First-principles data

Sn3GeS4 [Pm]
functional: r2SCAN+rVV10
shear modulus μ: 22.5 GPa
E: 54.7 GPa
Poisson ratio: 0.22
mass density: 4.89 g cm⁻³
B: 29.8 GPa
universal anisotropy: 1.6

Pt3Ge4 [C2/m]
functional: r2SCAN
average partial charge on platinum by Bader partitioning: -0.74 e
average partial charge on germanium by Bader partitioning: 0.55 e

C14H13AgClN5O4 [P21/m]
functional: r2SCAN+rVV10
avg. Bader vol. (Ag): 21.9 Å^3
avg. Bader vol. (C): 9.8 Å^3
avg. Bader vol. (O): 16.5 Å^3
avg. Bader vol. (N): 15.4 Å^3
avg. Bader vol. (H): 5.9 Å^3
avg. Bader vol. (Cl): 5.5 Å^3

Sc10C3Sb4 [I4/mmm]
functional: r2SCAN
ΔHf: -0.94 eV atom⁻¹

Sc4AgGa12 [Im-3m]
functional: r2SCAN
remark: metallic, and in good metals electrons carry most of the heat
B/G ratio: 2.16
longitudinal sound velocity vL: 4.69 km/s
shear sound velocity: 2.51 km/s
vm: 2.81 km/s
Debye temperature: 323 K
minimum lattice thermal conductivity κ_min: 0.81 W m-1 K-1

Ra3Sb2S8 [P-3m1]
functional: r2SCAN+SOC
band gap Eg including spin-orbit coupling (r2SCAN): 1.81 eV

Mg4CuAu5 [P4/mmm]
functional: r2SCAN
C11: 118 GPa
C12: 91.9 GPa
C13: 93.8 GPa
C33: 117 GPa
C44: 58.7 GPa
C66: 60.4 GPa

LiNpVO6 [P-1]
functional: r2SCAN
separation of the two highest valence bands in the VBM spin channel: 0.05 eV
separation of the valence-band edges of the two spin channels: 0.89 eV

La2MgIr4Si3 [P-4m2]
functional: r2SCAN
ΔHf: -0.99 eV atom⁻¹

Sr2ZnO3 [C2/c]
functional: r2SCAN
CBM effective mass: 0.39 m_0

Rb4La3CeS8 [R-3m]
functional: r2SCAN+rVV10
EFG tensor eigenvalue Vzz for La: 6.38 ×10²¹ V/m²
(Vxx − Vyy)/Vzz at the La site: 0.07
magnitude of e²qQ/h at the La site: 31.8 MHz
highest pure quadrupole resonance frequency of lanthanum: 6.81 MHz

YFeAl3 [Pnma]
functional: r2SCAN
shear modulus μ: 62.3 GPa
E: 151 GPa
Poisson ratio: 0.21
mass density: 4.19 g cm⁻³
B: 87.7 GPa
universal anisotropy: 0.23

Bi2ZnO6 [P-31m]
functional: r2SCAN
per-atom electron population of the occupied Bi(6s) states: 1.0
mean energy of the filled bismuth 6s states measured from the valence band edge: -8.87 eV
per-atom electron population of the occupied Bi(6p) states: 1.1
mean energy of the filled bismuth 6p states measured from the valence band edge: -3.87 eV
per-atom electron population of the occupied Zn(3d) states: 9.9
mean energy of the filled zinc 3d states measured from the valence band edge: -4.19 eV

Li2TlBi3S6 [C2/m]
functional: HSE06
computed band gap Eg: 0.85 eV

PdZr2Te4 [C2/m]
functional: r2SCAN+rVV10
position of the reflectivity dip: 440 nm
reflectance at the dip minimum: 34 %

Ba3NiC4 [C2/m]
functional: r2SCAN
computed band gap Eg: 0.00 eV

MgCrP2O7 [P21/c]
functional: r2SCAN+U
ΔHf: -2.58 eV atom⁻¹

Y2Ni4GeSi3 [P-4m2]
functional: r2SCAN
imaginary dielectric function ε2 (interband only) at 0.5 eV: 57
imaginary dielectric function ε2 (interband only) at 0.75 eV: 34
imaginary dielectric function ε2 (interband only) at 1 eV: 26
imaginary dielectric function ε2 (interband only) at 1.25 eV: 18
imaginary dielectric function ε2 (interband only) at 1.5 eV: 14
imaginary dielectric function ε2 (interband only) at 2 eV: 13

Mg4PdPtSi2 [P-6m2]
functional: r2SCAN
shortest Pd–Si distance: 2.47 Å
shortest Pt–Si distance: 2.47 Å
dNN(Mg–Mg): 2.82 Å

Na2Cu2NpS4 [C2/m]
functional: r2SCAN
volume: 19.9 Å³/atom

MgZr4Se8 [C2/m]
functional: r2SCAN
volume-normalized absorption cross section of a small nanosphere in water (400–700 nm): 15 μm²/μm³
volume-normalized absorption cross section of a small nanosphere in water (700–1350 nm): 8.4 μm²/μm³

SmAg2Ge2 [I4/mmm]
functional: r2SCAN
Drude plasma frequency: 4.35 eV
RMS Fermi velocity: 8.59 ×10⁵ m/s
figure of merit ρ0λ: 22.9 ×10⁻¹⁶ Ω m²
minimum plasma frequency: 3.88 eV
maximum plasma frequency: 4.56 eV
electrical resistivity times electron mean free path (ρ·λ) for transport along the best axis: 22.2 ×10⁻¹⁶ Ω m²

Sc2NiGeSi [C2/m]
functional: r2SCAN
per-atom electron population of the occupied Ge(4p) states: 3.3
occupied Ge 4p band center relative to the Fermi level: -2.94 eV
per-atom electron population of the occupied Si(3p) states: 3.2
occupied Si 3p band center relative to the Fermi level: -3.51 eV

NiIr4Ga3 [I4/mmm]
functional: r2SCAN
abs(m_spin) on Ni (SOC): 1.06 Bohr magnetons
abs(m_spin) on Ir (SOC): 0.17 Bohr magnetons
total ms (with SOC): 1.70 μB per formula unit